First-principles data

r²SCAN gives orthorhombic MgZn3O4 in Cmcm a formation energy per atom of -1.91 eV per atom. PET-MAD-S 1.6 (machine-learned potential) predicts that monoclinic Cd2SnPbAs2Sb2 in C2 has a volume per atom of 32.2 A^3/atom.